Simulation summary

crystal	space group	system	functional	remark	result
RbGa7	R-3m	r2SCAN structure	LAK	-	areal ballistic conductance for transport normal to the (0001) plane 0.0431 ×10¹⁵ S/m²; areal ballistic conductance for transport normal to the (10-10) plane 0.167 ×10¹⁵ S/m²; areal ballistic conductance for transport normal to the (11-20) plane 0.169 ×10¹⁵ S/m²; areal ballistic conductance for transport normal to the (10-11) plane 0.163 ×10¹⁵ S/m²
hexane adsorbed on α-cristobalite SiO2(101) with 4.9 single silanols per nm²	-	coverage 0.61 per nm², intact	r²SCAN+rVV10	-	surface distortion energy 0.02 eV; distortion energy of the adsorbate, E_dist,ads 0.04 eV; adsorbate-slab interaction energy, excluding deformation energies -0.56 eV; adsorption energy contribution from nonlocal vdW correlation -0.37 eV
one added water molecule (whole or as two hydroxyls) in amorphous In-Ga-Zn oxide (In:Ga:Zn = 1:2:1)	-	at a site beside a void where it rests at charge 0 as two hydroxyls, with O bonded to Ga at 1.88 Å, Ga at 1.90 Å, and O bonded to Ga at 1.98 Å, Ga at 2.00 Å, Fermi level at the conduction band minimum, against water vapour	HSE06 (relaxed in HSE06)	a learned potential made the glass; not checked against measurements, and a related check on crystals missed; without dispersion; one site in one model	defect formation energy E^f[X^q] for q = 0 -1.11 eV
amorphous In-Ga-Zn oxide (In:Ga:Zn = 4:2:3)	-	O atom (bonded to 2 Ga and 2 Zn; 2.99 Å from the defect) at an O vacancy holding one H (charge +1; as H on metal; the missing O was bonded to 1 In, 1 Ga and 2 Zn; nearest metals Zn at 1.9 Å, Zn at 2.0 Å, Ga at 2.9 Å, Ga at 3.0 Å and In at 3.7 Å)	HSE06 on r²SCAN geometries	such values missed their lab check; a learned potential made the glass; includes a lasting rearrangement of the glass; the sign means little, as η is near 1	¹⁷O C_Q 2.67 MHz
gaseous TeOF3	-	name: trifluorooxotellurium	B2GP-PLYP-D3(BJ)//ωB97X-D3(BJ)	not checked against measurements; a ground state's spin is unsure	adiabatic ionization energy 10.90 eV
reaction NbCp2* → Nb(cyclo[CCHCHCHCH])(Cp)* + H* on Si-terminated NbSi2(10-12)	-	-	harmonic transition-state theory on optB88-vdW//rev-vdW-DF2	the same calculation in rev-vdW-DF2 missed its lab check on barriers	lg(k_fwd/s⁻¹) at 200 °C 12.1; lg(k_fwd/s⁻¹) at 300 °C 12.4; lg(k_fwd/s⁻¹) at 400 °C 12.6; 300 °C reverse rate constant per site at unit coverages, log10(k/s⁻¹) 4.4
reaction SiH2SiH2* → 2 SiH2* on Si-terminated hexagonal MoSi2(10-11)	-	-	optB88-vdW//rev-vdW-DF2	not checked against measurements	ΔE_rxn (species adsorbed separately) -0.19 eV
silicon on the Al sublattice at the Σ3 (112)[1-10] symmetric tilt grain boundary in NiAl with the CsCl structure	-	solute concentration per unit boundary area: 2.49 nm⁻²	r²SCAN + Landauer transport	this method missed its lab check on pure metals' clean boundaries; may not be converged	ΔγGB (specific resistance change from the clean GB) 0.041 fΩ m²; RA product 0.332 fΩ m²; mean electron reflectivity 25.8 %; areal Landauer conductance 0.7772 ×10¹⁵ S/m²
wurtzite AlN with Y on 8.33% of the cation sites	-	(0001) film at -1% biaxial strain, one quasi-random Al44Y4N48 cell	r²SCAN+rVV10	this method missed its lab check	thickness coupling coefficient kt² 6.9 %
La-doped tetragonal (P42/nmc) ZrO₂ with La on 6.25% of cation sites and compensating vacancies on 1.56% of O sites	-	film constrained in plane to the (001) net of the polar phase, biaxially strained by -3%, own lowest-energy orientation, alloy modeled by one Zr₃₀La₂O₆₃ SQS	DFT (LDA)	the same calculation in r2SCAN+rVV10 missed its lab check; functionals disagree widely	mean static dielectric constant at fixed strain 34.7; mechanically clamped static dielectric constant in the film's thickness direction, with the fourfold axis in that direction 21.6; smallest principal value of εr^S (static) 21.5; intermediate principal low-frequency dielectric constant at constant strain, ionic plus electronic 37.1; maximum principal value of the clamped static dielectric tensor (constant strain) 45.3
aqueous CN⁻ ion	-	singlet; ligand, in any protonation state: cyanide	B3LYP-D4/C-PCM with no outer waters	-	vibrational zero-point energy 12.9 kJ/mol
an α-In2Se3-type monolayer of In2S3	-	at +1% biaxial strain, in a form that is polar, but stacked as AbBaC, on the polar form's lattice	DFT-PBEsol	not checked against measurements	energy relative to the polar form 5.25 meV per 5-atom cell
amorphous InGaZnO4	-	O atom (bonded to 2 In and 2 Zn; 3.35 Å from the defect) at an O vacancy holding one H (charge +1; as H on metal; the missing O was bonded to 1 In, 1 Ga and 1 Zn; nearest metals Ga at 1.8 Å, Zn at 2.1 Å, In at 2.4 Å, Zn at 3.0 Å and Ga at 3.5 Å)	LAK on r²SCAN geometries	such values missed their lab check; a learned potential made the glass; includes a lasting rearrangement of the glass	¹⁷O C_Q 1.97 MHz
Cl-covered monoclinic HfO₂(-111), 9.2 Cl atoms/nm²	-	reaction Hf* + Cl* + H2(g) → HfH* + HCl(g) at a top Hf atom (originally bonded to 4 O and 3 Cl), cell area 1.31 nm²	RPBE//r²SCAN+rVV10	not checked against measurements; includes the strain of a crowded layer; may include a rearrangement of the surface	reaction energy ΔE for taking up the ligand 0.10 eV
thermal ALD of RuSi on Ru/Si-terminated CsCl-type RuSi(110) from Ru(C6H6)(chd), then SiH3Cl	-	doses: 10 Pa for 2 s then 100 Pa for 10 s, with 5 s purges, chd: 1,3-cyclohexadiene	a mean-field microkinetic model on optB88-vdW//rev-vdW-DF2 (worse than guessing on published processes)	this model missed its lab check; growth from the precursor alone may be false; the model has no sink for the precursor's carbon, so any that stays limits growth; some by-products' volatility is assumed; saturation is unsure, as dense layers rebuild the surface; no growth of RuSi, with solid SiC favoured; that may be false, as this functional puts deposition too far uphill; not yet steady	net Ru deposition per ALD cycle at 300 °C 0.0076 atoms/nm²; net Si deposition per ALD cycle at 300 °C 0.011 atoms/nm²; net Ru deposition per ALD cycle at 400 °C 0.00 atoms/nm²; net Si deposition per ALD cycle at 400 °C 0.00 atoms/nm²
silicon (100)-(2×1) surface with one OH group and one hydrogen atom per dimer and the groups lined up on one side of the row	-	band of the symmetric Mo-O stretch of O bonded to Mo (one mode per cell) at the reacting site after the step O-H* + MoO2Cl2 → O-MoO2Cl* + HCl, simulation cell of 1.2 nm²	DFT-PBEsol	not checked against measurements; the product may have lower forms	infrared intensity I⊥ (per cell, field perpendicular to the surface plane) 0.4 km/mol